DFT results

According to rev-vdW-DF2, single-layer PtS2 stacked on polar single-layer CuBiP2S6 (√3×√3 on 1×1 cells, rotated by 30°, the polar layer strained to fit, the polar layer's dipole towards PtS2, which lies on its side with the Cu) (remark: not checked against measurements) has a vdW gap d_vdW (atomic plane to atomic plane) of 2.940 angstrom and an electrostatic potential step ΔV (upper minus lower vacuum) of 0.112 V. According to BEEF-vdW on rev-vdW-DF2 geometries, an ordered monolayer of the phosphonic acid C18H39O3P (R-PO(OH)2 → RPO3* + H2, R = octadecyl) on bare Ir(111) (5.24 molecules per nm², 1 per cell) (remark: not checked against measurements; a thicker slab probably binds a little more strongly) has an average reaction energy per adsorbate (uncoated surface and gas as reference, negative = favourable) of -1.45 eV. At the r2SCAN+rVV10//rev-vdW-DF2 level, CH3CH(CH3)NCH2_ads → CH3CH(CH3)NCH_ads + H_ads on aluminum-terminated NiAl(100) (remark: the same calculation in rev-vdW-DF2 missed its lab check) shows an energy barrier for the surface reaction from the adsorbed initial state of 0.69 eV and an Ea,app (from the gas-phase reactant) of -2.28 eV. At the HSE06 on r2SCAN geometries level, an O atom (bonded to 4 Ga; to 3 Ga without the defect; 2.76 Å from the defect) at an O vacancy holding one H (charge -1; as H on metal; the missing O was bonded to 3 Ga; nearest metals Ga at 1.6 Å, Ga at 1.9 Å, Ga at 2.1 Å, Ga at 3.2 Å and Ga at 3.4 Å) in a-Ga2O3 (remark: such values missed their lab check; a learned potential made the glass; metals trap two of the electrons) shows an electric quadrupole coupling constant C_Q of the O-17 nucleus of 4.13 MHz. At the r2SCAN+rVV10 level, a C atom (in a molecule with no bond to the surface; bonded to 3 H and O) of intact adsorbed Hf(MeCp)2Me(OMe) on hydroxylated α-Al2O3(0001), with 15.3 bridging OH per nm² (coverage 0.73 per nm²) shows a bond distance R(C–H) of 1.10 angstrom, a bond distance R(C–O) of 1.41 angstrom and a height along the surface normal, measured from the adsorbate-free slab's topmost heavy atom of 2.9 angstrom. At the RPBE on r2SCAN+rVV10 geometries level, a shorted capacitor of polar (Pca21) Hf0.5Zr0.5O2 (001) on Ti-ended TiN(111) and under Ta(110) (8 cation planes thick, ordered alloy, rock-salt TiN and bcc Ta strained to fit the film, abrupt single-domain model, polarization counted from cubic fluorite, at the top electrode) (remark: the same calculation in r2SCAN+rVV10 missed its lab check; includes any change in the interface's bonding) shows a Φn(P away from electrode) − Φn(P toward electrode) of -0.61 eV. At the DD-PBE0 on HSE06 geometries level, a pair made of phosphorus on the indium site and silicon substituting for indium in zinc-blende indium(III) phosphide (charge +2, spin 1/2, about Cs symmetry, nucleus: P with 1 Si at 2.29 Å and 3 In at 2.62 Å, 3.78 Å from the atom with the most spin) shows a spin density integrated over the atom's Voronoi cell of 0.034 electrons. At the optB86b-vdW on r2SCAN geometries level, hafnium substituting for aluminum in AuAl2 (purple gold) (Fm-3m, cubic) (remark: not checked against measurements) shows a dissolution energy of Hf with elemental bulk Hf and Al as reference states of 0.75 eV.